crystal & symmetry & system & functional & remark & result \\
\hline
amorphous Al₂O₃ slab bearing 7.2 OH per square nanometer of surface & - & loss peak (mostly the O-H stretch of OH bonded to Al; the higher in wavenumber of 2 such) in the infrared difference spectrum (after less before, reacting groups only, field normal to the surface, 20 cm-1 line width) of the step O-H* + HfCl4 → O-HfCl3* + HCl, slab model with a cell area of 1.1 nm² & r²SCAN+rVV10 & such values missed their lab check in r2SCAN+rVV10; one small patch, and a learned potential made the glass; other bonds also changed, which the equation doesn't show; the product may have lower forms & harmonic frequency 3892 1/cm \\
NbB2 & P6/mmm & V migration by the vacancy mechanism, on Nb's site, paired with a vacancy of Nb & DFT (r2SCAN) & not checked against measurements; the ideal crystal is unstable in this method & vacancy–solute binding energy, positive for attraction -0.01 eV \\
uncovered (110) face of molybdenum & - & Hf atom (bonded to 3 N and C, and to 3 Mo of the surface) of intact adsorbed HfCp(NMe2)3, 0.89 nm⁻² coverage & PBEsol ΔSCF on r²SCAN+rVV10 geometries & its lab check passed, but had no case like this; partly dissociated, with a bond stretched by over 18%; its calibration, in a metal, may not carry over; less sure for a transition metal in a compound & binding energy of the Hf 4f7/2 photoemission line (zero at the Fermi level, calibrated using one measured line) 14.89 eV \\
Si–O bond cleavage in Si(OH)F₂-OSi(OH)₃ (a cluster model of SiO₂) by aqueous F⁻ in the presence of NH₄⁺ & - & 3 additional explicit water molecules, 1 M preassociated etchant, associative pathway & ωB97M-V/SMD//B3LYP-D4 & this method missed its lab check & ΔG(separated reactants → adduct IM3) at 25 °C 27.1 kJ mol⁻¹; Gibbs free energy of the product complex relative to the separated reactants at 25 °C -16.9 kJ mol⁻¹ \\